DFT results

* TbCo3B2 in P6/mmm, (10-10) surface, ending in B over 2 Co and, on the other side, ending in TbCo over B: r²SCAN mean surface excess energy per unit area 2.62 J/m2, tensile surface stress averaged over both faces and all in-plane directions 0.6 N/m
* AlB2-type B2Zr in P6/mmm, dilute point defect Sr_Zr: r²SCAN ΔH_soln (at solute saturation) 2.94 eV, volume change 8.8 Å³ per solute atom
* ordered Mg0.8Hg0.2S in R3m, point defect S_i: HSE06 (0/2+) transition level above the valence band 0.31 eV, (0/2+) transition level below the conduction band 1.97 eV
* Bi0.5Tb1.5S3 in Pnma, random alloy: r²SCAN+rVV10 enthalpy of formation -1.93 eV atom⁻¹
* hexagonal La2O3 in P-3m1, F_O–O_i pair: HSE06 (remark: the host may rearrange around F_O–O_i(+1)) binding energy E_b (F_O• + O_i× → (F_O-O_i)•, positive = bound) -0.07 eV
* AsCaPt in I41md, neutral point defect Va_Pt, site 4a at 0 0 0.53, Pt-rich: r²SCAN E_form 1.22 eV
* RhSnY(10-10) surface in P-62m, half a layer of RhSnY termination above Sn: r²SCAN E_surf 1.40 J/m2
* CH3O3PSn in P21/c: r²SCAN+rVV10 E_exf 12.7 meV/Å², E_exfol/atom 21 meV/atom, IE (monolayer) 5.82 eV, electron affinity of the monolayer 1.59 eV
* B3 BeS, point defect O_S, in the growth that favours it most: r²SCAN with HSE06 band edges ΔE_f(q = 0) with the Fermi energy at the VBM 1.80 eV, ΔE_f(q = -1) with the Fermi energy at the VBM 6.34 eV
* CdInPS in R3m, self-trapped hole: r²SCAN+rVV10 (remark: no self-trapped carrier was found) polaron self-trapping energy 0.00 eV
* Mo3Pd2N in P4132, (110) surface, ending in 2 Mo over 2 Pd: r²SCAN E_vac − E_F 4.41 eV
* CsErCdTe3 in Cmcm, Te vacancy, site 8f at 0 0.38 0.54, in the growth that favours it most: r²SCAN+rVV10 with HSE06 band edges (remark: further charges may be stable) defect formation energy at mid-gap 1.42 eV
* Ag3InO8P2 in C2/m, neutral point defect Va_O, site 4i at 0.24 0 0.11, O-rich: r²SCAN (remark: Another defect let the crystal relax to a form that is 3 meV per atom lower, so the crystal is unstable at 0 K) formation energy of the unrelaxed defect 4.43 eV, change in net magnetic moment 0.0 μB
* LaAlO3 in Imma, (001) surface, ending in half a plane of O over O: r²SCAN E_surf 1.68 J/m2
* ferroelectric LiNbO3 in R3c, H on O's site: HSE06 (remark: further charges may be stable) photoluminescence linewidth at 300 K for recombination of a valence-band hole with the defect in charge state 0 0.72 eV
* Ga4Sm9(100) surface in I4/m, half a layer of Sm termination above Sm and SmGa: r²SCAN E_vac − E_F 3.26 eV
* Cl2Hg3Se2 in I213, point defect Se_Hg: HSE06 (+/2+) double donor level above the valence band 1.11 eV, (+/2+) double donor level below the conduction band 1.78 eV, (0/+) donor level above the valence band 1.20 eV, (0/+) donor level below the conduction band 1.68 eV, (2-/0) transition level above the valence band 2.13 eV, (2-/0) transition level below the conduction band 0.75 eV
* α-TeO2 in P41212, interstitial O: HSE06 (remark: further charges may be stable) (2-/0) transition level above the valence band 1.66 eV, (2-/0) transition level below the conduction band 2.50 eV
* Ag2GeTe3(110) surface in Cmc21, GeTe2 termination above Ag: r²SCAN+rVV10 tensile surface stress τ averaged over in-plane directions 0.3 N/m
* AgInMg2Se4(001) surface in Cm, Se termination above In, from the bulk band edges: HSE06 valence band maximum below the vacuum level 5.23 eV
* AlCa3P3(101) surface in Pnma, Ca (out of CaP) termination above P (out of CaP) and Ca, from the bulk band edges: r²SCAN valence band maximum below the vacuum level 3.07 eV
* Ag3LaP2S8 in C2/c, point defect Sr_Ag, site 8f at 0.15 0.11 0.77, in the growth that favours it most: r²SCAN with HSE06 band edges ΔE_f(q = +1) with the Fermi energy at the VBM -0.22 eV
* Cu2S2SeSi in Imm2, point defect Pm_Cu, in the growth that favours it most: r²SCAN with HSE06 band edges (remark: further charges may be stable) ΔE_f(q = +2) with the Fermi energy at the VBM 1.83 eV, ΔE_f(q = +1) with the Fermi energy at the VBM 2.91 eV, ΔE_f(q = 0) with the Fermi energy at the VBM 3.96 eV
* Nb2PS10 in P21212, point defect Va_P, in the growth that favours it most: r²SCAN+rVV10 with HSE06 band edges (remark: further charges may be stable) ΔE_f(q = 0) with the Fermi energy at the VBM 1.76 eV, ΔE_f(q = -1) with the Fermi energy at the VBM 2.88 eV